Computed values

crystal; space group; theory; direct absorption onset at α = 1 μm⁻¹ [eV]; calculated onset energy in excess of the band gap Eg [eV]; direct absorption onset at α = 10 μm⁻¹ [eV]; direct optical absorption coefficient α at λ = 589 nm [per μm]; photovoltaic efficiency limit of a 0.5 μm film from direct optical transitions [%]
CdPbOF2; Cmcm; r²SCAN+rVV10 shifted to the HSE06 gap; 3.75; 0.58; 4.83; 0.00; 0.6
In2MgCaCl6; R-3; r²SCAN+rVV10 shifted to the HSE06 gap; 4.41; 0.00; 4.53; 0.00; 0.0
C10H15Br2Cl3O; P2_1; r²SCAN+rVV10 shifted to the HSE06 gap; 5.32; 0.06; 5.43; 0.00; 0.0
NaMnC2O6; P-1; r²SCAN+U shifted to the HSE06 gap; 3.05; 0.06; 3.64; 0.00; 2.1
magnesium selenate; Cmcm; r²SCAN shifted to the HSE06 gap; 5.78; 0.44; 6.61; 0.00; 0.0
TlCrO4; Pnma; r²SCAN shifted to the HSE06 gap; 3.12; 0.09; 3.48; 0.00; 3.1
Sc(OH)Br2·5H2O; P-1; r²SCAN+rVV10 shifted to the HSE06 gap; 5.64; 0.09; 6.53; 0.00; 0.0
AlCaIO6; P-31c; r²SCAN shifted to the HSE06 gap; 5.41; 0.35; 5.75; 0.00; 0.0